First-principles data

DFT (r2SCAN) run on heavily doped BAs (F-43m) with 1.56% substitution of B by Mg ([Mg] = 5.7×10²⁰ cm⁻³), periodic neutral impurities, r2SCAN lattice of the undoped host, spin-orbit coupling neglected (remark: not checked against measurements) finished: ΔEV on doping (host-core aligned) = 0.177 eV, unfolded spectral weight of the valence band maximum = 78 %, atom-projected weight of Mg at the valence band edge EV = 1.6 %, shift of the conduction band minimum on doping, referenced to the host atomic cores = 0.035 eV, band-unfolding weight of the CBM state = 97 %, Mg character of the CBM = 0.3 %
DFT (r2SCAN) run on a-In-Zn-O (cation ratio In:Zn = 1:2), O atom (bonded to 3 In and 1 Zn at 1.99 to 2.27 Å), pristine, quenched model 6 (remark: such values missed their lab check; a learned potential made the glass) finished: C_Q(¹⁷O) = -1.92 MHz, EFG asymmetry parameter η = 0.70
ωB97M-V/SMD//B3LYP-D4 run on the second intermediate in the aqueous cleavage of the Ti-O bond of Ti(OH)3-OSi(OH)3 (a cluster model of a silicate of Ti) by H3PO4, 3 further explicit waters, etchant at 1 mol/L, a path on which the metal first binds the new group; at this point: with the bond whole and a new group other than water on the metal finished: Wiberg bond order between the central Ti and the leaving O = 0.99
RPBE//r2SCAN+rVV10 run on H-terminated Ge(001)-(2×1) except at the reaction site, reaction F* + H* → HF(g) (recombinative desorption) at facing atoms of two dimer rows (Ge-F and Ge-H), A = 2.56 nm² per surface cell (remark: not checked against measurements; a state with two lone dangling bonds may have a lower, spin-polarized form) finished: reaction energy to the separated products = 1.64 eV, reaction energy to the adsorbed products, before desorption = 1.40 eV, energy cost of desorbing the gaseous product from the surface = 0.25 eV
hybrid DFT (HSE06) run on monoclinic HfO2 [P2_1/c, No. 14], sulfur–carbon complex (S(O)–C(O)), charge +1, spin 1/2, on the O site with 3 Hf at a mean 2.08 Å and the O site with 3 Hf at a mean 2.08 Å, about C1 symmetry, nucleus: O with 3 Hf at 2.04 to 2.16 Å, 3.93 Å from the atom with the most spin finished: p-orbital spin population in the atom's PAW sphere = 0.016 electrons
r2SCAN+rVV10 run on Si(100)-(2×1), with one H on each dimer atom, etch step (*Si)2(*SiH)SiH + F2(g) → (*Si)(*SiH)SiHF + *SiF (F2 breaking the Si-Si back bond; doped with P; P in place of a subsurface Si, two bonds from the site), 1.18 nm² cell (remark: for very heavy doping, and the dopant's effect is uncertain by about 0.1 eV; its k-points omit Γ, so the gap may be too wide) finished: E_HOMO of the reacted slab (E_vac = 0, any gas product removed) = -3.88 eV, slab LUMO energy vs. vacuum after reaction, with any gas-phase product removed = -3.76 eV
rev-vdW-DF2 run on single Nb-for-Si substitution 2.6 Å under the mixed Si–Ti termination of Ti5Si3(0001) finished: h_Nb above the clean-surface top atomic plane = -2.52 Å, off-site relaxation distance of niobium = 0.22 Å, Nb–Ti NN distance = 2.61 Å, Nb–Si NN distance = 2.76 Å, net charge on niobium (Bader partitioning) = -0.93 e, Δr_max (host atoms) = 0.23 Å
RPBE//rev-vdW-DF2 run on CH2 adsorbed on Ru(0001) precovered with hexafluoroacetylacetonate at 1.3 per nm², 1.59 nm² cell, hfac: hexafluoroacetylacetonate (remark: the same calculation in rev-vdW-DF2 missed its lab check on clean surfaces; the clean surface's cell may differ in width) finished: change in adsorption energy relative to the clean surface (positive = weaker binding) = -0.06 eV
r2SCAN ΔSCF on r2SCAN+rVV10 geometries run on clean monoclinic ZrO2(-111) surface, surface Zr atom (bonded to 6 O, and to C of the adsorbate; 1.3 Å below the adsorbate-free surface's top heavy atom; one of 3 alike) beside intact adsorbed MgCp2, surface concentration Γ = 0.75 nm⁻² (remark: its lab check passed, but had no case like this; partly dissociated, with a bond stretched by over 18%; its calibration, in a metal, may not carry over; less sure for a transition metal in a compound) finished: EB(Zr 3d5/2) (adsorbate-free surface E_vac = 0, calibrated to one experimental line) = 186.73 eV
rev-vdW-DF2 run on α-cristobalite SiO2(101) with 4.9 single silanols per nm², band of the wag of SiH2 bonded to Cl and O (one mode per cell) at the reacting site after the step O-SiMe3* + SiH2Cl2 → O-SiH2Cl* + SiMe3Cl (earlier: SiMe3(NMe2) binds at O-H and loses NMe2 as HNMe2), 1.6 nm² cell (remark: not checked against measurements; the product may have lower forms) finished: infrared intensity per cell for polarization perpendicular to the surface = 26 km/mol
hybrid DFT (HSE06) run on ZB GaAs, substitutional iron on the gallium site, total magnetic moment 5 μB for q = 0 and 4 μB for q = -1 (remark: such values missed their lab check) finished: 0 K emission peak width (FWHM) for capture of a CBM electron by the 0 charge state = 0.10 eV, free-to-bound emission linewidth at 0 K (hole capture in charge state -1) = 0.10 eV
r2SCAN+rVV10 run on OH-covered bixbyite In2O3(111), bridging OH site density 3.4 per nm², reaction O-H* + SiH2(NEt2)2 → O-SiH2(NEt2)* + HNEt2 (first ligand exchange), A = 1.78 nm² per surface cell (remark: not checked against measurements) finished: energy of reaction between isolated reactants and isolated products = -1.20 eV, E_rxn at the most stable site found (separated products vs. separated reactants) = -1.42 eV, E_rxn with the gaseous product still adsorbed, relative to the separated reactants = -1.46 eV, energy cost of desorbing the gaseous product from the surface = 0.26 eV
PBEsol on r2SCAN geometries run on hexagonal C1 Mo1 [P-6m2, No. 187], substitutional rhodium on the carbon site (remark: not checked against measurements) finished: defect formation energy of dissolved Rh, carbon chemical potential from diamond, Rh from its bulk = 6.54 eV
DFT (r2SCAN) run on amorphous Ga-Zn oxide (Ga:Zn = 1:2), Ga atom (bonded to 4 O; 3.26 Å from the defect) at interstitial H (charge -1; as H on metal; nearest metals Zn at 1.6 Å, Zn at 1.7 Å, Zn at 2.9 Å, Zn at 3.1 Å and Ga at 3.2 Å) (remark: not checked against measurements; a learned potential made the glass; usually not the lowest form at this charge; without the cell's charged background, about 0.2 eV higher per unit of positive charge; with the core hole its sign may differ) finished: initial-state gallium 1s core-electron binding energy minus its mean value in the film without defects = 0.31 eV, initial-state ΔBE(Ga 1s) vs. the same atom without the defect = 0.10 eV
LDA on r2SCAN+rVV10 geometries run on short-circuited MoN/wz-Al0.86Sc0.14N/MoN heterostructure (Mo-terminated electrodes, all layers (0001)-oriented), MoN of NiAs structure type constrained to the film's in-plane cell, ordered alloy 8 cationic layers thick with minority cations along zigzag chains, one domain, sharp interfaces (remark: the same calculation in r2SCAN+rVV10 missed its lab check; includes any change in the interface's bonding) finished: ΔφBn on switching P from pointing toward the electrode to pointing away from it = -0.55 eV
r2SCAN+rVV10 run on 6-fold site of α-AlF3(01-12), ligand transfer F* + GaCl3 → Cl* + GaFCl2, which hands Cl to a top Al atom (originally bonded to 6 F), surface area of 1.92 nm² per cell finished: QTAIM charge of the reacting Al atom in the transition state = 2.64 e, QTAIM charge of the reacting F atom in the transition state = -0.72 e, QTAIM charge of the reacting Ga atom in the transition state = 1.87 e, QTAIM charge of the reacting Cl atom in the transition state = -0.77 e
r2SCAN on HSE06 geometries run on cubic Y2O3 [Ia-3, No. 206], substitutional scandium on the yttrium site, charge +1, spin 1/2, on the Y site with 6 O at a mean 2.28 Å, about C1 symmetry, nucleus: Sc with 6 O at 2.07 to 2.29 Å, part of the defect, 2.29 Å from the atom with the most spin finished: spin density integrated over the atom's Voronoi cell = -0.011 electrons
PBEsol on HSE06 geometries run on zinc-blende SiC, vacancy–aluminum complex (V(C)–Al(Si)), 3C polytype, charge 0, spin 1/2, about Cs symmetry, nucleus: Si with 4 C at 1.87 to 1.89 Å, 3.02 Å from the atom with the most spin, mean of 2 alike (remark: another electronic state than HSE06's) finished: spin density integrated over the atom's Voronoi cell = 0.007 electrons
rev-vdW-DF2 on r2SCAN+rVV10 geometries run on amorphous phase of Y2Si2O7, one triplet O2 molecule, most stable location in one simulation box, center-to-nearest-atom distance in undisturbed glass: 2.59 Å, shortest O···O contact: 2.69 Å (remark: not checked against measurements; a learned potential made the glass; the search can miss sites where the gas takes an electron or reacts) finished: incorporation energy relative to the isolated gas species (negative if bound) = 0.16 eV
DD-r2SCAN run on cubic InP [F-43m, No. 216], substitutional sodium on the indium site, total magnetic moment 1 μB for q = -1 and 0 μB for q = -2 (remark: such values missed their lab check) finished: vertical photoluminescence energy for electron capture at charge -1 = 0.61 eV, vertical optical ionization energy, hole to the valence band, initial charge state -1 = 0.87 eV
optB88-vdW//rev-vdW-DF2 run on surface reaction CH3C_ads → CH3_ads + C_ads at the Al-terminated (100) surface of NiAl (remark: the same calculation in rev-vdW-DF2 missed its lab check) finished: forward activation barrier from the adsorbed reactant = 1.47 eV
DFT (r2SCAN) run on Al3Sc [Pm-3m], L12 structure, in shear on (001) along [100], other stresses relaxed (remark: past the first instability in r2SCAN) finished: normal strain εn across the shear plane at γ = 24.5% = 5.7 %, normal strain εn across the shear plane at γ = 28% = 6.9 %, normal strain εn across the shear plane at γ = 29.8% = 7.5 %
hybrid DFT (HSE06) run on O interstitial near the amorphous HfO2/amorphous InGaZn4O7 interface, 0.5 Å into the amorphous InGaZn4O7 from interface 1, bonded to 1 Ga + 1 In + 2 Zn at charge 0, bonded to 1 Ga + 1 In + 2 Zn at charge -2 (remark: one site in one model; the glass itself may hold the carrier; includes a wider rearrangement of the stack; the defect moves or rebonds away from this site; this method missed its lab check; includes rebonding) finished: configuration-coordinate difference ΔQ between the 0 and -2 charge states = 9.3 amu^½ Å
DD-RSH-CAM run on cubic ordered Mg0.75Cd0.25Te [P-43m, No. 215], substitutional silicon on the magnesium site, alloy with ordered site occupancies (remark: a charge may not be stable) finished: zero-phonon line (ZPL) for electron capture at q = +2 = 1.75 eV, reorganisation energy λ for electron capture by a centre of charge +2 = 0.48 eV, mean phonon energy Eph for capture of an electron by the +2 charge state = 20 meV, lower limit on the Huang–Rhys factor for electron capture by a center of charge +2 = 23.7, classical barrier for nonradiative electron capture in the +2 charge state = 0.84 eV, PL band maximum ħω_max for radiative capture of a CBM electron in charge state +2 = 1.27 eV